Computed values

Compound  System  Method  Remark  Electron binding energy of occupied level 26, numbered downward from the highest with degenerate levels taken together [eV]
gaseous ZnF(acac)  name: (acetylacetonato)fluorozinc  G0W0@ωB97X-D3(BJ)//ωB97X-D3(BJ)  not checked against measurements  33.5